First-principles data

According to DFT-PBEsol, substitutional Ru on the Al site at the 52.2° Σ75 (3 -4 0)/(2 -11 10) asymmetric grain boundary in CsCl-type RuAl (lowest arrangement found, 1.5 antisite atoms per nm²) (remark: not checked against measurements) has a segregation energy averaged over the antisite atoms (from a substitutional site in bulk RuAl, negative = favourable) of -0.79 eV.

At the DFT (r2SCAN) level, Al substituting for Ru at the metastable form of the coincidence interface of RuAl(110) with O-terminated α-quartz SiO2(0001) (one antisite atom per 1.26 nm², matched at 10:6 surface cells, rotated by 0°, SiO2 strained by 1.1% and -1%) (remark: not checked against measurements; an idealized interface, with no sites tried inside the SiO2; the partner has distorted; the clean interface may be only metastable; may not be fully relaxed; the host has moments that may be an artifact; the interface was relaxed in a higher electronic state) shows an E_seg at the most stable segregation site, relative to a substitutional site in bulk RuAl (negative if bound) of -3.08 eV.

According to RPBE, S substituting for Ru at the coincidence interface of RuAl(110) with N-terminated TiN(111) (one solute atom per 1.64 nm², matched at 13:21 surface cells, rotated by 11.3°, TiN strained by 1.7% and -1.2%) (remark: not checked against measurements; an idealized interface, with no sites tried inside the TiN) has an E_seg at the most stable segregation site, relative to a substitutional site in bulk RuAl (negative if bound) of -1.48 eV.

According to DFT (r2SCAN), substitutional P on Ru sites at the RuAl(110)/3C-SiC(111) interface (Si-terminated SiC) (one solute atom per 1.64 nm², matched at 13:20 surface cells, rotated by 16.1°, SiC strained by 0.8% and -1.3%) (remark: not checked against measurements; an idealized interface, with no sites tried inside the SiC; the host has moments that may be an artifact) has an E_seg at the most stable segregation site, relative to a substitutional site in bulk RuAl (negative if bound) of -1.01 eV.

According to DFT (r2SCAN), substitutional Cl on the Ru site at the RuAl(110)/Ti(0001) coincidence interface (substituting on the most open Ru site, one solute atom per 1.26 nm², matched at 10:18 surface cells, rotated by 5.3°, Ti strained by -2.2% and -4.2%) (remark: not checked against measurements; an idealized interface, with no sites tried inside the Ti; a lower structure may exist; a lower, rearranged form isn't counted) has a segregation energy relative to a substitutional site in bulk RuAl (negative = favorable segregation) of -1.19 eV.

At the DFT (r2SCAN) level, Si substituting for Al at the coincidence interface of RuAl(110) with Ta-terminated WC-type TaN(0001) (substituting on the most compressed Al site, one solute atom per 1.51 nm², matched at 6:10 surface cells, rotated by 24.7°, TaN strained by 1.6% and -0.5%) (remark: not checked against measurements; an idealized interface, with no sites tried inside the TaN) shows a segregation energy relative to a substitutional site in bulk RuAl (negative = favorable segregation) of 0.26 eV.